Simulation summary

HSE run on Li2AgSiO4 (C2/c) finished: maximum on-site magnetic moment = 0.48 Bohr magnetons, μ0M = 0.00 T, ferromagnetic stabilization energy relative to the lowest competing magnetic order = -30 meV per magnetic atom